Calculated properties

Sr2Pt4Ga3Bi in P-4m2 by r2SCAN → plasma frequency 4.08 eV, rms Fermi velocity ⟨v_F²⟩^(1/2) 5.95 ×10⁵ m/s, bulk resistivity × electron mean free path 18.3 ×10⁻¹⁶ Ω m², smallest principal plasma frequency 2.14 eV, maximum plasma frequency 4.76 eV, ρλ along the most favorable axis 13.6 ×10⁻¹⁶ Ω m²
Zr5Ru6Sb in Immm, No. 71 by r2SCAN → plasma frequency 2.74 eV, rms Fermi velocity ⟨v_F²⟩^(1/2) 3.35 ×10⁵ m/s, bulk resistivity × electron mean free path 24.6 ×10⁻¹⁶ Ω m², smallest principal plasma frequency 2.03 eV, maximum plasma frequency 3.25 eV, ρλ along the most favorable axis 18.2 ×10⁻¹⁶ Ω m²